First-principles data

sodium silver oxide (NaAgO) (No. 139), for T = 300 K by r2SCAN meta-GGA → cubic forces at classical thermal displacements percent of harmonic 23, four phonon percent of heat carrying phonons scattering 16, tunnelling percent of conductivity 4